Compound; Symmetry; Method; Volume [Å3/atom]
MnCrTi(PO4)3; R3c; r2SCAN+U; 12.2
Ba2Pd4Zn3Sn; P-4m2; r2SCAN; 21.8